Q: What does r2SCAN+U give for TiCrO4 (P21/c, No. 14)?
A: The volume is 10.0 Å³/atom.

Task: estimate the DFT (r2SCAN) result for Ga2Y (P6/mmm, No. 191).
Answer: shear modulus 63.4 GPa, Young's modulus 151 GPa, Poisson ratio 0.19, density 6.07 g/cm³, hydrostatic bulk modulus 79.7 GPa and universal anisotropy index 0.16

Q: What does DFT (r2SCAN) give for Cm2O2S (P-3m1, No. 164)?
A: The mean Bader charge (Cm) is 2.01 e, the mean Bader charge (O) is -1.35 e and the mean Bader charge (S) is -1.33 e.

Task: estimate the DFT (r2SCAN) result for Zn2AuCu2Ni2 (C2/m, No. 12).
Answer: mean interband ε2 from 800 to 2500 nm 24

Q: What does DFT (r2SCAN) give for BiSnAu4La2 (P-3m1, No. 164)?
A: The interband ε2 (3 eV) is 14 and the interband ε2 (5 eV) is 6.8.

Task: estimate the r2SCAN+U result for MnPtIrO6 (P-31c).
Answer: magnetisation 0.23 T and spin polarisation at Fermi level 100 %

Q: What does DFT (r2SCAN) give for Ca2MgIn (Cmcm) (remark: metallic, and in good metals electrons carry most of the heat)?
A: The bulk over shear modulus is 1.44, the longitudinal sound speed is 4.58 km/s, the transverse sound speed is 2.75 km/s, the mean sound speed is 3.04 km/s, the Debye temperature is 291 K and the minimum lattice thermal conductivity is 0.58 W/(m K).

Q: What does DFT (r2SCAN) give for Pt2IrRhLa6 (R3, No. 146)?
A: The interband ε2 (0.5 eV) is 58, the interband ε2 (0.75 eV) is 45, the interband ε2 (1 eV) is 33, the interband ε2 (1.25 eV) is 27, the interband ε2 (1.5 eV) is 21 and the interband ε2 (2 eV) is 14.

Q: What does r2SCAN+rVV10 give for CsTl2In3Br6 (C2/m)?
A: The energy of formation is -1.00 eV/atom.

Q: What does DFT (r2SCAN) give for Rh2B (Fdd2, No. 43)?
A: The absorption of a small sphere in water (400 to 700 nm) is 16 μm²/μm³ and the absorption of a small sphere in water (700 to 1350 nm) is 3.9 μm²/μm³.

Q: What does r2SCAN+rVV10 give for IrPSeS3 (C2/m, No. 12)?
A: The electron mass within layers is 0.73 m_e, the electron density of states mass is 2.8 m_e, the effective density of conduction states at 300 K is 1.2e+20 per cm³, the distance to the next conduction band is 0.28 eV, the hole mass is 1.2 m_e and the hole mass within layers is 0.89 m_e.

Task: estimate the r2SCAN+rVV10 result for AgCe3K4S8 (R-3m, No. 166).
Answer: states at the Fermi level 0.91 per eV per atom

Q: What does r2SCAN+rVV10 give for C24H22CuN4O4 (P-1)?
A: The energy of formation is -0.14 eV/atom.

Task: estimate the DFT (r2SCAN) result for BaSr2F8 (Cm).
Answer: distance to the next valence band of its spin 0.00 eV and distance to the valence top of the other spin 0.04 eV

Task: estimate the DFT (r2SCAN) result for Zn2Pd3Ca3 (Cmcm, No. 63).
Answer: nearest neighbours (Pd–Zn) 2.54 Å and nearest neighbours (Ca–Pd) 3.02 Å

Q: What does r2SCAN+rVV10 shifted to the HSE06 gap give for TaFrCl6 (C2/c, No. 15)?
A: The refractive index at long wavelengths is 1.93, the electronic permittivity is 3.72, the refractive index at 589 nm is 2.00, the birefringence at long wavelengths is 0.011, the birefringence at 589 nm is 0.014 and the Abbe number is 17.

Q: What does DFT (r2SCAN) give for Cr3NiNa4Se8 (R-3m, No. 166)?
A: The states at the Fermi level per eV per atom of its element (Ni 3d) is 0.42, the states at the Fermi level per eV per atom of its element (Cr 3d) is 0.039 and the states at the Fermi level per eV per atom of its element (Se 4p) is 0.18.

Q: What does DFT (r2SCAN) give for NiCu (P-6m2)?
A: The quadrupole coupling size (Cu) is 3.54 MHz and the highest NQR line (Cu) is 1.77 MHz.

Q: What does DFT (r2SCAN) give for ZnRu4V3 (Pmmm, No. 47)?
A: The elastic constant (C11) is 398 GPa, the elastic constant (C12) is 178 GPa, the elastic constant (C13) is 180 GPa, the elastic constant (C22) is 384 GPa, the elastic constant (C23) is 173 GPa and the elastic constant (C33) is 404 GPa.

Q: What does DFT (r2SCAN) give for Zn5Cu2Ru (I4/mmm, No. 139)?
A: The bulk modulus is 146 GPa.

Task: estimate the DFT (r2SCAN) result for La2Rh5SnB2 (P4/mbm).
Answer: energy of formation -0.73 eV/atom

Task: estimate the DFT (r2SCAN) result for GaNi5B2 (Immm, No. 71).
Answer: mean Bader charge (Ni) 0.01 e, mean Bader charge (Ga) 0.36 e and mean Bader charge (B) -0.20 e

Q: What does r2SCAN+rVV10 give for NbCs3TeS3 (R3m, No. 160)?
A: The energy of formation is -1.36 eV/atom.

Q: What does DFT (r2SCAN) give for Ga5Al2 (P4/mbm)?
A: The bulk modulus is 65 GPa.